Computed values

When the O–O complex (O<sub>i</sub>–O<sub>i</sub>) in 4H-SiC (P6<sub>3</sub>mc) (4H structure, charge state 0, at the carbon site coordinated by 4 silicon atoms at 1.88 to 1.90 Å) is calculated with r²SCAN (remark: such values missed their lab check), the C 1s XPS binding energy shift from the pristine host (initial-state approximation, one atom 0.9 Å away from the defect center) is 2.69 eV, the Si 2p XPS binding energy shift from the pristine host (initial-state approximation, one atom 1.5 Å away from the defect center) is 0.60 eV, the Si 2p ΔBE (initial state, defective minus perfect crystal, 2-atom average at 2.4 Å from the defect center) is -0.26 eV, the C 1s ΔBE (initial state, defective minus perfect crystal, 2-atom average at 2.6 Å from the defect center) is -0.44 eV, the Si 2p XPS binding energy shift from the pristine host (initial-state approximation, one atom 2.7 Å away from the defect center) is 0.61 eV and the C 1s XPS binding energy shift from the pristine host (initial-state approximation, one atom 2.9 Å away from the defect center) is -0.14 eV.

We ran HSE06 on r²SCAN geometries on an In atom (bonded to 5 O; to 6 O without the defect; 2.50 Å from the defect) at an O vacancy (charge 0; the missing O was bonded to 2 In, 1 Ga and 1 Zn; nearest metals Ga at 1.4 Å, Zn at 1.6 Å, In at 2.5 Å, In at 2.9 Å and Ga at 3.1 Å) in low-density amorphous InGaZnO<sub>4</sub> (5.53 g/cm³) (remark: such values missed their lab check, which had only other elements; a learned potential made the glass) and found that its C_Q(¹¹⁵In) is 163 MHz.

We ran r²SCAN on a Zn atom (neighbours O at 1.91, 1.94, 2.06 and 2.10 Å; nearest metal Zn at 2.77 Å; 3.77 Å from the defect) at interstitial H (charge +1; as a hydroxyl; nearest metals Ga at 2.5 Å, Ga at 2.5 Å, In at 2.6 Å, Ga at 2.9 Å and Ga at 3.3 Å) in a-InGaZnO (In:Ga:Zn = 1:2:1) (remark: such values missed their lab check; a learned potential made the glass) and found that its ⁶⁷Zn quadrupole coupling constant (C_Q) is -30.1 MHz and its quadrupolar asymmetry parameter η<sub>Q</sub> is 0.69.

When a ferroelectric o-phase (Pca21) Hf<sub>0.5</sub>Zr<sub>0.5</sub>O<sub>2</sub> (111) layer between two grounded Ru (0001) contacts (6 cation planes thick, ordered alloy, hcp Ru strained to fit the film, abrupt single-domain model, polarization counted from cubic fluorite, with W in place of all the outermost cations and 1 O added for each outermost cation at its top interface, at the top electrode) is calculated with PBEsol on r²SCAN+rVV10 geometries (remark: the same calculation in r2SCAN+rVV10 missed its lab check; includes any change in the interface's bonding), the Δφ<sub>Bn</sub> on switching P from pointing toward the electrode to pointing away from it is 0.31 eV.

When the gas-phase reaction cyclo[C(CH3)CH2CH2CH2CH] → cyclo[C(CH3)CHCH2CH2CH] + H is calculated with optB88-vdW//PBE0-D3(BJ) (remark: not checked against measurements), the heat of reaction, ΔH, at 298 K is 342.0 kJ/mol.

We ran LC-ωPBE-D3(BJ)/SMD//B3LYP-D4 on Si–O bond cleavage in the titanium silicate cluster model Si(OH)<sub>3</sub>–OTi(OH)<sub>3</sub> by F⁻ in aqueous solution (3 extra explicit H2O, [etchant] = 1 M, associative pathway) (remark: this method missed its lab check; the metal has fewer neighbors than in many solids, so may react far more easily than its film; the metal may hold too few waters; forms with a further bridge, which can be much lower, were left out) and found that its Gibbs free energy barrier at 25 °C (largest rise from the reactants or any preceding minimum) is 49.2 kJ/mol and its log10 k (Eyring, per bond, k in s⁻¹, 25 °C, 1 M etchant) is 4.2.

We ran r²SCAN+rVV10 on one N2 molecule in hydrogenated amorphous silicon carbon nitride (SiCN:H) with 39 at.% H (model composition Si<sub>36</sub>N<sub>22</sub>C<sub>28</sub>H<sub>54</sub>) (at rest in the lowest-energy site of one cell, centered 2.17 Å from the nearest atom of the pristine glass, shortest contact N–H 2.57 Å) (remark: the glass is a bond-switching model) and found that its guest harm. vib. freq. (highest, glass fixed) is 2490 cm⁻¹, its guest harm. vib. freq. (2nd highest, glass fixed) is 140 cm⁻¹, its ω<sub>harm</sub> of the guest (3rd highest mode, fixed host) is 100 cm⁻¹, its 4th highest guest harmonic frequency in the frozen-host approximation is 90 cm⁻¹, its 5th highest guest harmonic frequency in the frozen-host approximation is 80 cm⁻¹ and its 6th highest guest harmonic frequency in the frozen-host approximation is 60 cm⁻¹.

We ran r²SCAN+rVV10 on C2H6 adsorbed on bare bixbyite In2O3(111) (coverage 0.56 per nm², intact) and found that its nearest nonbonded approach of adsorbate H to surface In is 2.65 Å, its largest Δr(C–H) upon adsorption is 0.007 Å and its largest C-C bond length change upon adsorption is -0.001 Å.

When a pair of neutral Na and Xe atoms in vacuum (most stable electronic state found, E = 0 for the dissociated atoms) is calculated with scalar-relativistic CCSD(T) (remark: not checked against measurements), the interatomic potential at 0.6 Å is 677.8 eV, the interatomic potential at 0.7 Å is 424.6 eV, the interatomic potential at 0.8 Å is 264.7 eV, the interatomic potential at 0.9 Å is 166.4 eV, the interatomic potential at 1 Å is 108.0 eV and the interatomic potential at 1.1 Å is 72.87 eV.

When SiClF on Si-terminated hexagonal MoSi<sub>2</sub>(10-11) is calculated with rev-vdW-DF2 (remark: some starts fell apart, so it may be short-lived), the shortest Si(adsorbate)–Si(surface) bond length is 2.45 Å, the shortest interfacial Si–Mo bond, adsorbate Si to surface Mo is 2.47 Å, the F–Si bond length in the adsorbate is 1.62 Å and the Si–Cl bond length in the adsorbate is 2.08 Å.

When a surface Al atom (bonded to 6 Ru and 3 Al, and to 2 C of the adsorbate; 0.1 Å below the adsorbate-free surface's top heavy atom) beside intact adsorbed (benzene)(1,3-cyclohexadiene)ruthenium on bare (110) face of RuAl (adsorbate coverage of 1.00 per nm²) is calculated with PBEsol ΔSCF on r²SCAN+rVV10 geometries (remark: its lab check passed, but had no case like this; partly dissociated, with a bond stretched by over 18%; its calibration, in a metal, may not carry over; at best metastable, as a reacted form is lower), the Al 2p3/2 core-electron binding energy (CEBE) from E<sub>F</sub> on a scale anchored to one measured line is 72.17 eV.

We ran harmonic transition-state theory on r²SCAN+rVV10//rev-vdW-DF2 on the reaction Al(CH3CH(CH2)CH3)2(CH2CHCH2)* → Al(CH3CH(CH2)CH3)(CH2CHCH2)* + CH3CH(CH2)CH3* on Al/Ni-terminated NiAl(110) (remark: the same calculation in rev-vdW-DF2 missed its lab check on barriers; the barrier may be far too high, as the path may not begin at the reactant's lowest pose) and found that its log10 k<sub>f</sub>(200 °C) in s⁻¹ is 8.4, its log10 k<sub>f</sub>(300 °C) in s⁻¹ is 9.1, its log10 k<sub>f</sub>(400 °C) in s⁻¹ is 9.6, its log10(k<sub>rev</sub>/s⁻¹) at 300 °C, per site at unit coverages is 8.4 and its log10 of the reactive sticking probability at 300 °C is 0.0.

We ran RPA@PBEsol on r²SCAN+rVV10 geometries on an antiparallel bilayer of MoS2 in AbA CbC stacking (site letters run upward through the stack, cations lowercase and anions uppercase) (remark: not checked against measurements; sensitive to the layer spacing, which this method didn't relax) and found that its ΔE<sub>tot</sub> w.r.t. AbA BaB stacking is 14.55 meV per unit cell.

When an N atom (bonded to 2 C and Si, and to Al of the surface) of intact adsorbed SiH3(NEt2) on a-Al<sub>2</sub>O<sub>3</sub> (7.2 OH/nm²) (adsorbate coverage of 0.90 per nm²) is calculated with PBEsol ΔSCF on r²SCAN+rVV10 geometries (remark: its lab check passed, but had no case like this; one small patch, and a learned potential made the glass; the surface is metastable, as it has a lower form), the E<sub>B</sub>(N 1s) (adsorbate-free surface E<sub>vac</sub> = 0, calibrated to one experimental line) is 404.89 eV.

We ran unimolecular rate theory on ωB97M-V//PBE0-D3(BJ) on gaseous Ru(dmbd)(CO)3 (10 Pa in 100 Pa of N2, dmbd: 2,3-dimethylbutadiene) (remark: this method missed its lab check on main-group rates) and found that its common logarithm of the upper bound to the total one-step unimolecular thermal decomposition rate in s⁻¹ at 100 °C is -4.2, its common logarithm of the upper bound to the total one-step unimolecular thermal decomposition rate in s⁻¹ at 200 °C is 0.7, its common logarithm of the upper bound to the total one-step unimolecular thermal decomposition rate in s⁻¹ at 300 °C is 3.8, its common logarithm of the upper bound to the total one-step unimolecular thermal decomposition rate in s⁻¹ at 400 °C is 5.7 and its temperature at which the maximum estimate of the total one-step unimolecular dissociation rate reaches 0.01 s⁻¹ is 140 °C.

When the first transition state in the aqueous cleavage of the Si-O bond of Si-OH at a corner of the cage Si4O6, whose other corners bear H (a cluster model of SiO2) by HF (3 further explicit waters, etchant at 1 mol/L, associative path; at this point: Si-F forms) is calculated with ωB97M-V/SMD//B3LYP-D4, the Si–O(leaving group) Wiberg bond index is 0.82, the q<sub>IAO</sub>(central Si) is 1.91 e, the IAO charge on the leaving O is -0.88 e and the bond order (Wiberg) of the nascent Si–F bond is 0.16.

We ran PW6B95-D3(BJ)//ωB97X-D3(BJ) on the prereaction complex for gas-phase formation of Rh(NH2NH)Cl2 and HCl from RhCl3 and N2H4 by protonolysis (singlet spin state) (remark: not checked against measurements; a ground state's spin is unsure) and found that its enthalpy relative to the separated reactants at 298 K is -182.8 kJ/mol.

When an O atom (bonded to 1 In and 2 Zn; 2.94 Å from the defect) at interstitial H (charge -1; as H on metal; nearest metals Zn at 1.7 Å, Zn at 1.9 Å, In at 2.2 Å, Zn at 2.7 Å and Ga at 3.5 Å) in amorphous In-Ga-Zn oxide (In:Ga:Zn = 1:1:2) is calculated with HSE06 on r²SCAN geometries (remark: such values missed their lab check; a learned potential made the glass; usually not the lowest form at this charge), the ¹⁷O quadrupolar coupling constant C_Q is 4.90 MHz.

When the gas-phase reaction AlHEt2 → AlEt2 + H is calculated with PBE0-D3(BJ), the r(Al-H), leaving ligand, reactant geometry is 1.596 Å, the total bond order to the leaving ligand (Wiberg-Mayer analysis) is 0.91, the relaxed force constant (1/compliance constant) of the scissile bond is 200 N/m, the QTAIM charge of the leaving ligand in the reactant is -0.75 e and the electronic bond dissociation energy without fragment relaxation is 348 kJ/mol.

When a Mo-on-B substitution in zinc-blende BP (-1 charge state, 1 × 10²⁰ defects per cm³, excluding phonon scattering by free carriers) is calculated with HSE06 (partly with r²SCAN force constants) + T-matrix and Boltzmann transport (remark: the same calculation in r2SCAN missed its lab check on dopants that give free carriers; from a small supercell, whose images affect the defect strongly), the lattice contribution to thermal conductivity at 300 K including boundary scattering with L<sub>b</sub> = 20 nm is 26.1 W m⁻¹ K⁻¹, the lattice contribution to thermal conductivity at 300 K including boundary scattering with L<sub>b</sub> = 100 nm is 54.9 W m⁻¹ K⁻¹ and the lattice contribution to thermal conductivity at 300 K including boundary scattering with L<sub>b</sub> = 1000 nm is 86.0 W m⁻¹ K⁻¹.

When gaseous Zr(OH)3 (name: trihydroxozirconium) is calculated with binary-encounter-Bethe (BEB) theory on Hartree-Fock orbitals with an ωB97M-V threshold (remark: not checked against measurements; Hartree-Fock's electronic state may differ from DFT's), the peak value of the total electron ionisation cross-section Q<sub>ion</sub> is 9.88 Å² and the incident electron energy at maximum ionization cross section is 86 eV.

When a pair of neutral P and Tc atoms in vacuum (lowest-energy state found, zero impact parameter, as a function of c.m. collision energy) is calculated with scalar-relativistic ωB97M-V (remark: not checked against measurements), the r<sub>min</sub>(E = 1000 eV) is 0.532 Å and the r<sub>min</sub>(E = 3000 eV) is 0.3612 Å.

When an Al atom (in AlCl2; bonded to 2 Cl, and to 2 Si of the surface) of reacted AlMeCl2 (split into AlCl2 (on Ni and Si) and CH3 (on Si)) on clean NiSi(010) slab (Miller indices referred to the Pnma cell with b shortest) (adsorbate coverage of 0.89 per nm²) is calculated with RPBE ΔSCF on r²SCAN+rVV10 geometries (remark: its lab check passed, but had no case like this; the thin slab distorts; the surface is metastable, as it has a lower form; its calibration, in a metal, may not carry over; other products may be lower), the Al 2p3/2 core-electron binding energy (CEBE) from E<sub>F</sub> on a scale anchored to one measured line is 73.08 eV.

We ran PBEsol on vacancy-compensated Al-doped HfO<sub>2</sub> in the antipolar Pbca structure, 18.8% Al on cation sites, 4.69% V_O on O sites (unstressed, disorder represented by a single Hf<sub>26</sub>Al<sub>6</sub>O<sub>61</sub> quasirandom cell) (remark: not checked against measurements; the polar phase is strongly distorted) and found that its relative energy with respect to the ferroelectric Pca2_1 phase is -8.7 meV per formula unit.